1. a rearranged form of amorphous InGaZnO4 with OH, after replacing 5.2 OH per nm² by Cl, 1.16 nm² cell: r2SCAN+rVV10 (remark: a rebuilt layer, which a real surface needn't reach; one patch of a glass that a learned potential made) mean Bader charge of added Cl bonded to 1 Ga -0.59 e, mean Cl-Ga bond length for added chlorine bonded to 1 Ga 2.126 Å